{"compound": "L12 titanium trialuminide", "method": "r2SCAN", "enthalpy of formation [eV atom⁻¹]": -0.41, "observed": "TiAl3 (DO22, I4/mmm): formation enthalpy = -146.4 kJ/mol (298 K)"}
{"compound": "lanthanum selenite (La2(SeO3)3)", "space_group": "Pnma, no. 62", "method": "r2SCAN", "enthalpy of formation [eV atom⁻¹]": -2.04, "observed": "formation enthalpy = -2852.2 kJ/mol (298.15 K, solution calorimetry)"}
{"compound": "ScIrSe3", "space_group": "P21/c", "system": "no spin", "method": "r2SCAN", "enthalpy of formation [eV atom⁻¹]": -1.01}
{"compound": "BiScO3", "space_group": "Pnma", "method": "r2SCAN", "enthalpy of formation [eV atom⁻¹]": -2.53}
{"compound": "LuY(BO3)2", "space_group": "R-3", "method": "r²SCAN0", "enthalpy of formation [eV atom⁻¹]": -3.40}
{"compound": "PdCo2Te4", "space_group": "Fd-3m, no. 227", "method": "r2SCAN", "enthalpy of formation [eV atom⁻¹]": -0.23}
{"compound": "Fe2Mn3As2S", "space_group": "I4/mmm, no. 139", "method": "r2SCAN", "enthalpy of formation [eV atom⁻¹]": -0.46}
{"compound": "Cs4KSiBiAs2", "space_group": "P2_1/m, no. 11", "method": "r2SCAN", "enthalpy of formation [eV atom⁻¹]": -0.54}
{"compound": "ordered Sn0.5Ge0.5B3", "space_group": "Imma, no. 74", "method": "HSE06", "enthalpy of formation [eV atom⁻¹]": 0.07}
{"compound": "Ni4SiB", "space_group": "Pm, no. 6", "method": "r2SCAN", "enthalpy of formation [eV atom⁻¹]": -0.40}
{"compound": "TiAlGaBeO6", "space_group": "Cm, no. 8", "method": "PBEsol", "enthalpy of formation [eV atom⁻¹]": -2.69}
{"compound": "Re2WN", "space_group": "P-3m1, no. 164", "method": "r2SCAN", "enthalpy of formation [eV atom⁻¹]": -0.13}